First-principles data

| Compound | Space group | Theory | Calculated bandgap energy [eV] |
|---|---|---|---|
| Mg2HgZnTe4 | Pmm2 | GGA-PBEsol | 0.97 |